Simulation summary

crystal  case  method  remark  quadrupole coupling C_Q of ¹⁷O [MHz]
a-InGaZnO4 (cooling rate 3 K/ps)  O atom (bonded to 2 In, 1 Ga and 1 Zn; 3.77 Å from the defect) at an O vacancy (charge +2; the missing O was bonded to 3 In; nearest metals In at 2.2 Å, In at 2.3 Å, In at 2.4 Å, Zn at 2.8 Å and Ga at 3.4 Å)  HSE06 on r2SCAN geometries  such values missed their lab check; a learned potential made the glass; includes a lasting rearrangement of the glass  -2.99